Calculated properties

With DFT (PBEsol), we obtain for GaO<sub>6</sub>V<sub>12</sub> (space group R-3) an E<sub>form</sub> of -1.26 eV atom⁻¹.

With r2SCAN meta-GGA, we obtain for Mn<sub>4</sub>O<sub>8</sub>Rb (space group C2/m) a volume of 15.1 Å^3/atom.

With r2SCAN+D4, we obtain for Cl<sub>4</sub>HfN<sub>3</sub>Y<sub>4</sub> (space group R-3m) a volume of 18.7 Å^3/atom.

With r2SCAN's bands fitted to HSE06's (with spin-orbit coupling), we obtain for BeCu<sub>2</sub>GeS<sub>4</sub> (space group I-42m) a band gap used in the calculation (HSE06 with spin-orbit coupling) of 1.53 eV.